DFT results

Task: estimate the DFT (r2SCAN) result for ZnCoMn (space group I4mm, No. 107).
Answer: saturation magnetization 1.48 T and spin polarization P at the Fermi energy -16 %

Q: What does DFT (r2SCAN) give for Ni$_2$Mn (space group Cmcm, No. 63)?
A: The N(E$_F$) is 0.55 per eV per atom.

Q: What does DFT (r2SCAN) give for Bi2CuScS5 (space group Cmc21)?
A: The m$_e$* along a is 0.26 m₀, the m$_e$* along b is 0.39 m₀ and the conduction-band effective mass along c is 0.84 m₀.

Task: estimate the r2SCAN + SOC result for Cd$_3$CaBr$_8$ (space group R-3m, No. 166).
Answer: r2SCAN band gap with spin-orbit coupling 3.38 eV